Computed values

With r2SCAN+U, we obtain for nickel indium oxide (NiInO3) (Cmcm, no. 63) a largest site-resolved magnetic moment of 1.12 μ_B, a magnetization of 0.00 T, a magnitude of the spin polarization at the Fermi level of 0.00 % and a magnetic energy difference ΔE = E_other − EFM (lowest-energy other order) of -33 meV per magnetic atom.